DFT results

Task: estimate the PBEsol result for a (110)-oriented film of Mn2PdNi (about 8 Å thick (on the ordered crystal's own axes), with Cr for the outermost Mn).
Answer: mean distance to the nearest neighbour 2.476 Å, height between the outermost atoms 6.209 Å and distance from a replaced site to the nearest atom of the rest of the film 2.499 Å

Task: estimate the PBE result for a (001)-oriented film of W2Mo5 (about 10 Å thick ({411} on the underlying cubic axes), with Ru for the outermost Mo).
Answer: mean distance to the nearest neighbour 2.625 Å, height between the outermost atoms 9.083 Å and distance from a replaced site to the nearest atom of the rest of the film 2.551 Å

Q: What does PBEsol give for the (11-20) surface of InGaAl2Sb4 (R3m) (8.8 Å film)?
A: The mean distance to the nearest neighbour is 2.676 Å, the distance between the film's outermost nuclei is 7.681 Å and the shortest distance between two atoms is 2.631 Å.

Task: estimate the PBEsol result for the (001) surface of LiScTe4 (P21/c) (3.5 Å film).
Answer: mean distance to the nearest neighbour 2.773 Å, distance between the film's outermost nuclei 1.220 Å and shortest distance between two atoms 2.767 Å

Task: estimate the PBE+D3(BJ) result for an atomically thin sheet of HfSnS4 (C2/m, #12) (2 layers).
Answer: mean distance to the nearest neighbour 2.549 Å, height between the outermost atoms 8.788 Å and mean spacing of the layers 5.844 Å

Q: What does PBE+D3(BJ) give for an atomically thin sheet of TiBr3 (R-3, #148) (1 layer)?
A: The mean distance to the nearest neighbour is 2.575 Å, the height between the outermost atoms is 3.031 Å and the lattice constant a is 6.312 Å.

Q: What does PBEsol give for a (111) film of NiSi2 (about 9 Å thick, with Pt for the outermost Si)?
A: The mean distance to the nearest neighbour is 2.255 Å, the height between the outermost atoms is 8.255 Å and the distance from a replaced site to the nearest atom of the rest of the film is 2.406 Å.

Q: What does PBE+D3(BJ) give for a sheet of TaTe2 (R-3m) (1 layer)?
A: The mean distance to the nearest neighbour is 2.794 Å, the height between the outermost atoms is 3.703 Å and the lattice constant a is 3.625 Å.

Q: What does PBE+D3(BJ) give for a sheet of In2SeS (R3m) (3 layers)?
A: The mean distance to the nearest neighbour is 2.593 Å, the height between the outermost atoms is 21.63 Å and the mean spacing of the layers is 8.181 Å.

Task: estimate the PBE result for a (11-20)-oriented ZrTaN2 surface (P-6m2, #187) (9.2 Å film).
Answer: mean distance to the nearest neighbour 2.144 Å, distance between the film's outermost nuclei 7.726 Å and shortest distance between two atoms 2.014 Å

Q: What does PBE give for a (11-20)-oriented Cs2O surface (R-3m, #166) (10.7 Å film)?
A: The mean distance to the nearest neighbour is 2.705 Å, the distance between the film's outermost nuclei is 8.839 Å and the shortest distance between two atoms is 2.584 Å.

Q: What does LDA give for a (100)-oriented rutile VO2 surface (P4_2/mnm, #136) (6.8 Å film)?
A: The mean distance to the nearest neighbour is 1.787 Å and the distance between the film's outermost nuclei is 6.444 Å.

Task: estimate the PBEsol result for a (010)-oriented PtPd3Ni2Si3 surface (Amm2, #38) (10.6 Å film).
Answer: mean distance to the nearest neighbour 2.333 Å, distance between the film's outermost nuclei 9.357 Å and shortest distance between two atoms 2.272 Å

Q: What does PBEsol give for the (110) surface of beta-brass (CuZn) (Pm-3m) (12.3 Å film)?
A: The mean distance to the nearest neighbour is 2.516 Å, the distance between the film's outermost nuclei is 10.56 Å and the shortest distance between two atoms is 2.500 Å.

Task: estimate the PBEsol result for a sheet of HfSn2Te3Se3.
Answer: mean distance to the nearest neighbour 2.760 Å, height between the outermost atoms 3.818 Å, lattice constant a 3.766 Å, lattice constant b 20.94 Å, mean distance from Se to its 3 nearest neighbours 2.709 Å and mean distance from Te to its 3 nearest neighbours 2.919 Å

Task: estimate the PBEsol result for a (0001)-oriented film of In2O3 (about 10 Å thick, with Y for the outermost In).
Answer: mean distance to the nearest neighbour 2.104 Å, height between the outermost atoms 8.316 Å and distance from a replaced site to the nearest atom of the rest of the film 2.053 Å

Task: estimate the PBEsol result for a (11-20)-oriented In2CO surface (P-6m2, #187) (5.8 Å film).
Answer: mean distance to the nearest neighbour 2.175 Å, distance between the film's outermost nuclei 4.215 Å and shortest distance between two atoms 2.135 Å

Q: What does PBEsol give for a (110) film of MgSiN2 (about 10 Å thick (on the ordered crystal's own axes), with Be for the outermost Mg)?
A: The mean distance to the nearest neighbour is 1.764 Å, the height between the outermost atoms is 8.170 Å and the distance from a replaced site to the nearest atom of the rest of the film is 1.644 Å.

Q: What does PBEsol give for a (110)-oriented Ru surface (Fm-3m, #225) (9.3 Å film)?
A: The mean distance to the nearest neighbour is 2.559 Å, the distance between the film's outermost nuclei is 7.723 Å and the shortest distance between two atoms is 2.524 Å.

Q: What does PBE give for a (10-10)-oriented TiMoN2 surface (P-3m1, #164) (9.9 Å film)?
A: The mean distance to the nearest neighbour is 2.090 Å, the distance between the film's outermost nuclei is 8.698 Å and the shortest distance between two atoms is 1.975 Å.

Task: estimate the PBE result for the (100) surface of ZnAuGe2 (Pmn21) (8.0 Å film).
Answer: mean distance to the nearest neighbour 2.583 Å, distance between the film's outermost nuclei 6.606 Å and shortest distance between two atoms 2.555 Å

Task: estimate the PBE result for the (010) surface of TiPtSi2 (Pmc21) (6.6 Å film).
Answer: mean distance to the nearest neighbour 2.463 Å, distance between the film's outermost nuclei 5.161 Å and shortest distance between two atoms 2.402 Å

Task: estimate the PBE result for a (11-20)-oriented In2GaAs2Sb surface (P3m1, #156) (8.8 Å film).
Answer: mean distance to the nearest neighbour 2.611 Å, distance between the film's outermost nuclei 7.812 Å and shortest distance between two atoms 2.462 Å

Task: estimate the PBEsol result for a (11-20)-oriented CoAg surface (R-3m, #166) (5.3 Å film).
Answer: mean distance to the nearest neighbour 2.429 Å, distance between the film's outermost nuclei 4.227 Å and shortest distance between two atoms 2.262 Å